Relaxed structures from a DFT study of Zn2SnO4 (P4122) with Hf on 6.25% of the Zn sites (1.5×10²¹ cm⁻³); periodic array of neutral dopants, site beside 6 O, at the undoped r2SCAN lattice

They can include metastable forms, forms that only their symmetry keeps from distorting, and reference structures, such as a clean host or a free molecule. Many lattices were held, and may come from another functional.

A doped cell (HfSn8Zn15O32), relaxed in r2SCAN on the undoped crystal's lattice:
{"group": "C2", "cell": {"a": 19.289, "b": 8.673, "c": 8.673, "beta": 116.72}, "sites": [["Hf", "2b", 0, 0.0679, 0.5], ["O", "4c", 0.0571, 0.9478, 0.9428], ["O", "4c", 0.0573, 0.4421, 0.4483], ["O", "4c", 0.0577, 0.1794, 0.1868], ["O", "4c", 0.0578, 0.6869, 0.6782], ["O", "4c", 0.0637, 0.9375, 0.4328], ["O", "4c", 0.0652, 0.434, 0.9332], ["O", "4c", 0.0666, 0.7034, 0.2022], ["O", "4c", 0.0672, 0.1987, 0.695], ["O", "4c", 0.1825, 0.1891, 0.0524], ["O", "4c", 0.183, 0.4221, 0.8171], ["O", "4c", 0.1831, 0.6903, 0.553], ["O", "4c", 0.1833, 0.9235, 0.3203], ["O", "4c", 0.1893, 0.4436, 0.3119], ["O", "4c", 0.1894, 0.6787, 0.0795], ["O", "4c", 0.1904, 0.945, 0.8117], ["O", "4c", 0.1917, 0.1772, 0.5832], ["Sn", "4c", 0.0634, 0.4533, 0.6984], ["Sn", "4c", 0.064, 0.9448, 0.1907], ["Sn", "4c", 0.1877, 0.6782, 0.3225], ["Sn", "4c", 0.1915, 0.1799, 0.828], ["Zn", "2a", 0, 0.5674, 0], ["Zn", "4c", 0.063, 0.2029, 0.9581], ["Zn", "4c", 0.0636, 0.6928, 0.4476], ["Zn", "4c", 0.1255, 0.8133, 0.8793], ["Zn", "4c", 0.1261, 0.3127, 0.3812], ["Zn", "4c", 0.1868, 0.4248, 0.0751], ["Zn", "4c", 0.1918, 0.9227, 0.5789], ["Zn", "4c", 0.25, 0.5583, 0.7496]]}

A doped cell (1 Hf, 32 O, 8 Sn and 15 Zn atoms), relaxed in r2SCAN on the undoped crystal's lattice:
56
Lattice="6.133 6.133 0 -6.133 6.133 0 0 6.133 8.6148" pbc="T T T"
Hf -0.001 1.336 0.003
O 4.582 6.188 0.017
Zn 0 7.488 0.004
Sn 2.98 7.551 0.014
O -1.517 2.871 0.081
O -1.541 6.138 0.07
O -1.563 9.076 0.069
Zn 1.543 4.565 1.104
Zn 1.544 10.653 1.136
O -0.042 1.564 2.059
O -2.917 7.709 2.061
O -0.038 7.706 2.075
O 3.227 7.686 2.079
Sn -1.47 3.098 2.202
O -2.939 4.578 2.232
O -0.062 4.556 2.227
Zn -1.351 6.146 2.17
Sn -1.416 9.207 2.151
O -2.932 10.692 2.227
O -0.089 10.757 2.208
Zn -1.476 12.262 2.25
Zn 1.552 7.692 3.23
Zn -4.529 7.699 3.253
O -1.548 6.097 4.247
O -1.566 9.335 4.229
Zn -0.001 4.756 4.314
O 1.57 6.072 4.337
O 4.554 9.351 4.258
Sn -3.069 10.807 4.31
Zn -0.003 10.891 4.304
Sn 3.065 10.878 4.309
O -1.574 12.205 4.279
O -4.572 9.335 4.389
O 1.578 9.352 4.36
O 1.546 12.229 4.37
Zn -1.607 7.699 5.365
Zn -1.556 13.824 5.388
Zn 1.47 6.133 6.364
Sn 1.466 9.231 6.416
O -3.205 10.694 6.393
O 0.058 10.69 6.39
O 2.935 10.713 6.386
O -6.048 10.759 6.41
Zn 1.348 12.279 6.449
O 2.902 7.686 6.538
O 0.034 13.838 6.544
Sn 1.411 15.341 6.467
O 0.039 7.697 6.559
O 2.914 13.843 6.556
Zn -1.547 10.699 7.514
Zn 4.585 10.653 7.483
O 1.513 9.003 8.537
O 1.539 12.273 8.549
O 1.559 15.209 8.549
O -4.584 12.321 8.603
Sn -2.982 13.683 8.602

A doped cell (1 Hf, 32 O, 8 Sn and 15 Zn atoms), relaxed in r2SCAN on the undoped crystal's lattice:
56
Lattice="6.133 6.133 0 -6.133 6.133 0 0 6.133 8.6148" pbc="T T T"
Hf 0.15 1.349 0.01
O 4.566 6.244 0.03
Sn -3.036 7.456 0.049
O -1.573 2.862 0.078
O -1.478 6.117 0.078
O -1.57 9.063 0.103
Zn 1.518 4.626 1.094
Zn 1.502 10.586 1.131
O -0.032 1.586 2.065
O 0.005 7.731 2.098
O 3.217 7.696 2.062
Sn -1.485 3.098 2.155
O -2.973 4.555 2.221
O -0.09 4.563 2.24
Zn -1.32 6.175 2.201
Sn -1.421 9.197 2.175
O -2.954 10.687 2.23
O -0.109 10.739 2.246
Zn -1.477 12.257 2.191
O -2.795 7.681 2.258
Zn -4.495 7.701 3.254
Zn 1.581 7.697 3.261
O 4.529 9.332 4.195
O -1.591 12.231 4.235
Zn 0.001 4.724 4.289
O -1.544 6.068 4.278
O 1.565 6.058 4.34
O -1.561 9.363 4.253
Sn -3.06 10.821 4.312
Zn -0.006 10.923 4.291
Sn 3.072 10.861 4.306
O -4.541 9.331 4.382
O 1.58 9.369 4.36
O 1.57 12.226 4.356
Zn -1.594 7.701 5.353
Zn -1.583 13.84 5.379
O 0.022 4.526 6.296
O 0.051 10.723 6.311
Zn 1.436 6.11 6.395
O 2.875 7.724 6.429
Sn 1.467 9.249 6.423
O -3.196 10.683 6.389
O 2.954 10.719 6.381
Zn 1.357 12.277 6.448
O 0.035 7.714 6.538
O 0.043 13.833 6.498
O 2.918 13.851 6.533
Sn 1.416 15.337 6.451
Zn -1.491 10.684 7.515
Zn 4.635 10.679 7.536
O -5.068 11.889 8.411
O 1.17 9.309 8.451
O 1.552 12.325 8.54
O 1.557 15.152 8.52
Zn -0.013 13.654 8.603
Sn 3.013 13.693 8.602
